Computed values

| formula | space group | system | theory | remark | result |
|---|---|---|---|---|---|
| Y4Zn3Al | Pmmm | - | r2SCAN | - | a-axis length 3.569 Å; cell length b 5.065 Å; cell parameter along the c axis 10.13 Å |
| CaCuO₂ | #123 | Se(O), 1 in 16 | r2SCAN | - | a-axis length 3.907 Å; cell parameter along the c axis 3.243 Å; doped-site bond distance d_avg, averaged over the 2 nearest neighbours 2.179 Å; atomic volume change ΔΩ/Ω0 6.460 % |
| magnesium selenate | #82 | - | r2SCAN | - | a-axis length 5.369 Å; cell parameter along the c axis 7.708 Å |
| V3Fe2 | P4/mmm | - | r2SCAN | doubtful | a-axis length 2.941 Å; cell parameter along the c axis 14.74 Å; crystal density 6.890 g/cm3; average nearest-neighbor distance 2.542 Å; minimum atomic pair distance r_min 2.537 Å |
| TiCu₃ | #225 | - | r2SCAN | - | a-axis length 5.873 Å; crystal density 7.822 g/cm3; average nearest-neighbor distance 2.543 Å; mean separation ⟨d⟩ between copper and its 8 closest neighbors 2.543 Å |
| Ge₂Si₇C | #160 | - | r2SCAN | - | a-axis length 3.744 Å; cell parameter along the c axis 46.00 Å |
| RbScTe₂ | #166 | Sb(Te), 1 in 14 | r2SCAN | - | a-axis length 4.301 Å; cell parameter along the c axis 25.59 Å; atomic volume change ΔΩ/Ω0 -0.423 % |
| Zr2O | Pnnm | - | r2SCAN | - | a-axis length 5.165 Å; cell length b 5.739 Å; cell parameter along the c axis 3.215 Å; crystal density 6.916 g/cm3; average nearest-neighbor distance 2.288 Å; mean separation ⟨d⟩ between zirconium and its 3 closest neighbors 2.294 Å |
| IrSn2 | Fm-3m | Be substituting for Sn, 6.25% Be | r2SCAN | - | a-axis length 6.323 Å; doped-site bond distance d_avg, averaged over the 4 nearest neighbours 2.714 Å; atomic volume change ΔΩ/Ω0 -2.006 % |
| Sr2Ag2Ge | C2/c | - | r2SCAN | - | a-axis length 10.25 Å; cell length b 6.000 Å; cell parameter along the c axis 8.677 Å; crystal density 5.968 g/cm3; average nearest-neighbor distance 2.968 Å; β (conventional cell) 104.7 degrees |
| BeHgZn₂S₄ | #160 | Cd(Zn) (site 2 of 2), 1 in 8 | r2SCAN | - | a-axis length 3.807 Å; cell parameter along the c axis 38.32 Å; doped-site bond distance d_avg, averaged over the 4 nearest neighbours 2.492 Å; atomic volume change ΔΩ/Ω0 1.811 % |
| ScHf₃Zn₈ | #156 | - | r2SCAN | - | a-axis length 5.186 Å; cell parameter along the c axis 8.331 Å |
| Pb₄Sn₃Te₇ | #2 | - | PBEsol | - | a-axis length 4.515 Å; cell length b 10.07 Å; cell parameter along the c axis 11.05 Å |
| Mg₃Zn₈Al | #160 | Ca(Mg) (next to 1 Al, 3 Mg and 12 Zn), 16.7% Ca | r2SCAN | - | a-axis length 5.181 Å; cell parameter along the c axis 25.19 Å; doped-site bond distance d_avg, averaged over the 16 nearest neighbours 3.112 Å; atomic volume change ΔΩ/Ω0 2.744 % |
| V8Al4CN3 | P-3m1 | Fe substituting for Al (site 2 of 2), 8.33% Fe | r2SCAN | doubtful | a-axis length 2.852 Å; cell parameter along the c axis 26.27 Å; doped-site bond distance d_avg, averaged over the 12 nearest neighbours 2.776 Å; atomic volume change ΔΩ/Ω0 0.000 % |
| Mn₂AuN | #166 | - | PBEsol | - | a-axis length 2.867 Å; cell parameter along the c axis 19.22 Å; crystal density 11.68 g/cm3; average nearest-neighbor distance 2.140 Å; minimum atomic pair distance r_min 1.936 Å |
| Zn₂Sn₂AsSb₃ | #5 | In(Sn), 1 in 8 | r2SCAN | - | a-axis length 13.90 Å; cell length b 6.185 Å; cell parameter along the c axis 6.181 Å; doped-site bond distance d_avg, averaged over the 4 nearest neighbours 2.775 Å; atomic volume change ΔΩ/Ω0 -0.319 % |
| Pt₂NiCu₅ | #115 | Mn(Cu) (site 3 of 6), 5% Mn | r2SCAN | - | a-axis length 3.687 Å; cell parameter along the c axis 14.71 Å; doped-site bond distance d_avg, averaged over the 12 nearest neighbours 2.628 Å; atomic volume change ΔΩ/Ω0 1.060 % |
| RhPt₂ | #139 | - | PBEsol | - | a-axis length 2.735 Å; cell parameter along the c axis 11.65 Å |
| PdCo₂NiGe₂ | #156 | - | PBEsol | - | a-axis length 3.993 Å; cell parameter along the c axis 5.233 Å; crystal density 9.843 g/cm3; average nearest-neighbor distance 2.404 Å; minimum atomic pair distance r_min 2.309 Å |
| calcium gallate | #227 | Na(Ca), 1 in 4 | r2SCAN | - | a-axis length 8.670 Å; doped-site bond distance d_avg, averaged over the 4 nearest neighbours 2.164 Å; atomic volume change ΔΩ/Ω0 -0.638 % |
| Au8Cu4Bi | C2/m | Ag substituting for Au (14-fold site), 1 in 16 | r2SCAN | - | a-axis length 10.56 Å; cell length b 9.077 Å; cell parameter along the c axis 5.248 Å; doped-site bond distance d_avg, averaged over the 14 nearest neighbours 2.994 Å; atomic volume change ΔΩ/Ω0 0.142 % |
| orthorhombic CuGeO3 | Pmma | Te substituting for Cu, 1 in 8 | r2SCAN+D3(BJ) | not the ground state | a-axis length 8.393 Å; cell length b 2.982 Å; cell parameter along the c axis 4.936 Å; doped-site bond distance d_avg, averaged over the 4 nearest neighbours 2.126 Å; atomic volume change ΔΩ/Ω0 5.180 % |
| Pd5AuIn3 | P63/mcm | - | r2SCAN | - | a-axis length 7.914 Å; cell parameter along the c axis 5.642 Å |
| RbO2Cl | Cmcm | - | HSE06 | - | a-axis length 6.364 Å; cell length b 6.668 Å; cell parameter along the c axis 7.906 Å; crystal density 3.028 g/cm3; average nearest-neighbor distance 1.911 Å; mean separation ⟨d⟩ between chlorine and its 2 closest neighbors 1.553 Å |
| Ta2W2MoSi10 | Fmm2 | - | r2SCAN | - | a-axis length 4.581 Å; cell length b 7.932 Å; cell parameter along the c axis 22.83 Å |
| Ag2HgI4 | I-42m | - | HSE06 | - | a-axis length 6.604 Å; cell parameter along the c axis 12.82 Å |
| HgN2 | C2/m | - | PBEsol | - | a-axis length 3.405 Å; cell length b 5.771 Å; crystal density 4.948 g/cm3; average nearest-neighbor distance 1.851 Å; β (conventional cell) 95.01 degrees; minimum atomic pair distance r_min 1.101 Å |
| β-copper gallium oxide | - | Ge(Ga), 1 in 8 | r2SCAN | - | a-axis length 5.368 Å; cell length b 6.547 Å; cell parameter along the c axis 5.383 Å; doped-site bond distance d_avg, averaged over the 4 nearest neighbours 1.780 Å; atomic volume change ΔΩ/Ω0 0.444 % |
| CdZn₇S₆Se₂ | #8 | - | r2SCAN | - | a-axis length 26.38 Å; cell length b 3.892 Å; cell parameter along the c axis 6.774 Å |
| La3Pd8Cu | Cm | - | r2SCAN | - | a-axis length 9.436 Å; cell length b 5.448 Å; cell parameter along the c axis 9.491 Å |
| PtAuGa2 | P-3m1 | Ag substituting for Au, 1 in 9 | r2SCAN | - | a-axis length 3.921 Å; cell parameter along the c axis 5.394 Å; doped-site bond distance d_avg, averaged over the 8 nearest neighbours 2.741 Å; atomic volume change ΔΩ/Ω0 0.114 % |